When Hf₃Se₈Ta₂Te₂ [P3m1] (under 1 GPa) is calculated with r2SCAN+D3(BJ), the relative volume change is -2.845 %.

When Cd₂HgSeTe₂ [P3m1] ((0001)-plane biaxial strain: +1.5%) is calculated with PBEsol0, the calculated lowest direct band-gap energy E_dir is 1.002 eV.

We ran PBE on Mn2PI [Cm] (-2% uniaxial strain along [100]) and found that its largest on-site spin moment is 3.710 μ_B, its E_strained − E_unstrained is 2.198 meV per atom and its uniaxial stress σ (positive in tension) is -1.627 GPa.

When MoSe₈TiZr₂ [P2/m] (-4.5% uniaxial strain parallel to [010]) is calculated with PBE+D3(BJ), the E_strained − E_unstrained is 15.53 meV per atom and the uniaxial stress σ (positive in tension) is -5.377 GPa.

When O₈Ti₃Zr [P1] ((001)-plane biaxial strain: +0.5%) is calculated with rigid-ion Morse (force field) (remark: doubtful), the E_strained − E_unstrained is 0.454 meV per atom and the avg. in-plane stress (+ = tension) is 1.242 GPa.

We ran AM05 on TaNb3C2N2 [C2/m] and found that its mean atomic volume is 10.8 Å³/atom.

We ran PET-OMat-S (machine-learned potential) on Au₃InNi₃Sn [Pmm2] and found that its mean atomic volume is 17.5 Å³/atom.

When an isolated sheet of H₂O₂Zn is calculated with LDA+U, the electron affinity χ is 1.74 eV.

We ran PBE on PdSe [F-43m] and found that its formation enthalpy is -0.10 eV per atom.

When orthorhombic SrSnO3 [Pnma] (+2% uniaxial strain along [010], other dimensions held) is calculated with revPBE+D3(BJ), the average electron effective mass is 0.40 m0.

When cubic SrTiO3 [Pm-3m] is calculated with PBE, the polycrystalline Poisson's ratio ν (Hill average) is 0.237, the longitudinal wave velocity of the polycrystalline aggregate is 7.963 km/s, the transverse acoustic velocity vT in polycrystalline form is 4.674 km/s and the Debye temperature derived from elastic moduli is 668.9 K. Experiment gives SrTiO3 (Pm-3m) a Poisson's ratio of 0.236, a longitudinal speed of sound of 8.029 km/s (perovskite, 298 K, Hill average of single-crystal elastic constants, ultrasonic pulse), a transverse speed of sound of 4.77 km/s (perovskite, isotropic aggregate) and a Debye temperature of 689.6 K (perovskite, cubic, 298 K, from elastic constants, Hill average of single-crystal constants, ultrasonic pulse).

When Se₄SnV [P3m1] ((0001)-plane biaxial strain: -3%) is calculated with PBE+D3(BJ), the mean atomic volume is 22.0 Å³/atom.

We ran PBE on rock-salt hafnium nitride and found that its incompressibility is 272 GPa. Measurements on HfN (Fm-3m) find a bulk modulus of 260 GPa.

When an isolated sheet of FIPb is calculated with PBE (remark: without LO-TO splitting), the ω_max(Γ) is 317 1/cm.

When HgPtSeTe [P4/mmm] is calculated with LDA (remark: doubtful: it includes the strain energy of another functional's geometry), the formation enthalpy is -0.04 eV per atom.

When GeN₄O₂SiTi₂ [P1] ((001)-plane biaxial strain: -1%) is calculated with PBEsol, the mean atomic volume is 14.6 Å³/atom.